compound  symmetry  system  functional  remark  result
S⁻ production by DEA to gas-phase MoOS2 with MoOS as the neutral fragment  -  -  PBE0-D3(BJ)//ωB97X-D3(BJ)  not checked against measurements  thermochemical threshold at 0 K 2.04 eV
non-crystalline Ta2O5  -  reaction Ta-O + H2 → Ta-H + H-O of one molecule with one Ta-O bond, single typical site: bond length 2.02 Å, Ta under attack with 6 O neighbors, departing O with 2 Ta neighbors and a bond angle of 167°  r2SCAN+rVV10  a learned potential made the glass; reducing the cations instead may be far more favourable; the attacked bond doesn't fully break; a higher saddle may lie on the way  calculated electronic gap of the cell at k = 0 in the transition state (TS) 3.02 eV
reaction Ti(CH3CH(CH3)O)2* → Ti(CH3CH(CH3)O)* + CH3CH(CH3)O* on N/Ti-terminated TiN(100)  -  -  rev-vdW-DF2  -  titanium-oxygen distance in the activated complex (bond being broken) 3.95 Å; abs(ν_imag) at the TS, rigid slab 44 cm⁻¹; Bader charge on the adsorbate in the transition state (net) -0.10 e; ZPE correction to the forward barrier -0.02 eV
anatase TiO2  I41/amd, no. 141  As_i  DFT-r2SCAN  -  r_min(As–O), charge state q = +5 1.72 Å; r_min(As–O), charge state q = +3 1.81 Å
the reaction SiH2Cl* → SiH2* + Cl* on Co/Si-terminated CoSi(100)  -  -  rev-vdW-DF2  not checked against measurements  reaction energy E_rxn, non-interacting separate adsorbates 0.16 eV
β-Si3N4(0001) surface with 6.0 NH2 and 6.0 NH groups per nm²  -  Si atom (in Cl2H2NSi; bonded to N and 2 Cl, and to N of the surface) of the adsorbed product of the step N-SiCl3* + NH3 → N-SiCl2(NH2)* + HCl (earlier: SiCl4 binds at N-H and loses Cl as HCl), areal coverage of 0.67 per square nanometer  r2SCAN on r2SCAN+rVV10 geometries  the product may have lower forms  Q_Bader of Si (ground state) 3.00 e; QTAIM charge of Si in the presence of the core hole, including the hole's charge 2.74 e; core-hole-induced increase in the adsorbate's Bader electron count (overestimates CT) 0.35
Ru(0001) slab with an ordered (2×2) overlayer of O adatoms in threefold hcp positions (¼ monolayer)  -  surface Ru atom (bonded to 9 Ru, and to Br of the adsorbate; 1.2 Å below the adsorbate-free surface's top heavy atom) beside intact adsorbed HBr, areal coverage of 0.99 per square nanometer  PBEsol ΔSCF on r2SCAN+rVV10 geometries  at best metastable, as a reacted form is lower  Ru 3d5/2 core-electron binding energy (CEBE) from E_F on a scale anchored to one measured line 279.66 eV; Ru 3d5/2 binding energy shift relative to the substrate peak -0.34 eV
amorphous InGaZnO_x (In/Ga/Zn molar ratio 1/3/2)  -  O atom (bonded to 1 In, 1 Ga and 1 Zn; 2.86 Å from the defect) at interstitial H (charge +1; as a hydroxyl; nearest metals Zn at 2.4 Å, Zn at 2.5 Å, In at 2.6 Å, Ga at 2.6 Å and In at 2.7 Å)  HSE06 on r2SCAN geometries  such values missed their lab check; a learned potential made the glass  NQCC C_Q for ¹⁷O 5.54 MHz
bare Cu(111)  -  band of the antisymmetric C-H stretch of CH2 bonded to C and S (mixed with the antisymmetric C-H stretch of CH3 bonded to C; one mode per cell) at the reacting site after the step EtSH → SEt* + H* (EtSH dissociates at a bond to H), 0.9 nm² cell  DFT-PBEsol  not checked against measurements; the product may have lower forms  integrated IR absorption intensity per cell, polarised along the surface normal 9.2 km/mol
α-cristobalite SiO2(101) slab terminated by 4.9 single Si–OH groups per nm² of surface  -  etch step (*O)2SiF2 + CHF3(g) → (*O)SiF3 + *OCHF2 (CHF3 breaking the Si-O back bond; once the site has reacted with 1 HF), 1.63 nm² supercell  transition-state theory on HSE06-D3(BJ)//r2SCAN+rVV10 with a ωB97M-V cluster correction  r2SCAN+rVV10 missed its lab check on barriers  log10 of the forward rate per vacant site (s⁻¹) from the gas at a reactant partial pressure of 1 Torr and 25 °C -37.4; log10 of the forward rate per vacant site (s⁻¹) from the gas at a reactant partial pressure of 1 Torr and 250 °C -20.8; log10 of the forward rate per vacant site (s⁻¹) from the gas at a reactant partial pressure of 1 Torr and 600 °C -11.7; log₁₀[k(25 °C)/s⁻¹] for reaction from the adsorbed complex -30.3; log₁₀[k(250 °C)/s⁻¹] for reaction from the adsorbed complex -12.3
Cl-for-O substitution in amorphous In-Zn oxide with 1 In to every 3 Zn  -  4-fold O site, pre-defect Zn–O distances 1.92/1.96/1.99/2.02 Å  DD-PBE0  a learned potential made the glass; not checked against measurements; one site in one model; includes a lasting rearrangement of the glass  energy of reaction of ½Cl2 with the oxygen vacancy of charge 0 to give a filled site of charge +1 (Fermi level at the bottom of the conduction band, negative if energetically favourable) -2.41 eV; energy of reaction of ½Cl2 with the oxygen vacancy of charge +2 to give a filled site of charge +1 (Fermi level at the bottom of the conduction band, negative if energetically favourable) -2.30 eV
one molybdenum atom on an unsupported 1T-PtS2 monolayer with two sulfur vacancies, one on each side, at the closest possible distance  -  -  RPBE on r2SCAN+rVV10 geometries  the same calculation in r2SCAN+rVV10 missed its lab check; includes a lasting relaxation of the sheet; the empty opening is metastable  transition-state energy relative to the isolated atom, for passage through the sheet -2.60 eV; transition-state energy for passing through the sheet, relative to an adatom on the pristine sheet -0.80 eV
Sb adatom on freestanding h-BN monolayer with a one-ring, six-atom pore, 6 rim atoms each bonded to one H  -  -  RPBE on r2SCAN+rVV10 geometries  not checked against measurements; assumes that the spin changes freely  trans-sheet penetration energy barrier measured from the as-landed position 1.83 eV
amorphous In-Ga-Zn oxide (In:Ga:Zn = 2:1:2)  -  Zn atom (bonded to 4 O; 3.19 Å from the defect) at an O vacancy holding one H (charge +1; as H on metal; the missing O was bonded to 1 In and 2 Ga; nearest metals Ga at 2.1 Å, Ga at 2.4 Å, In at 2.7 Å, Zn at 3.2 Å and Zn at 3.2 Å)  DFT-r2SCAN  such values missed their lab check; a learned potential made the glass  ⁶⁷Zn quadrupole coupling C_Q (eQV_zz/h) -14.9 MHz; asymmetry η_Q of the quadrupole coupling tensor 0.76
interstitial H in a stack of amorphous HfO2 between Ti3AlC(001) electrodes  -  9.2 Å from the electrode's outer plane at interface 1, in the amorphous HfO2, 7.2×10¹³ per cm²  LAK  one site in one model  charge state at the electrode Fermi level -1 e; Bader electrons gained by the electrode from the defect -0.13; QTAIM atomic charge of H -0.62 e
Ir(ads) on Ir(211) (O precoverage: 11.0 atoms per nm²)  -  1.09 nm² surface supercell  RPBE//rev-vdW-DF2  the same calculation in rev-vdW-DF2 missed its lab check on clean surfaces; the layer rearranges into a higher form than its reference, and a lower one may exist; an adsorbed state may be short-lived; the search may have missed a lower arrangement of the layer  ΔE_form vs. Ir(s) 0.67 eV; adsorption energy difference from the bare surface (positive if weaker) 0.20 eV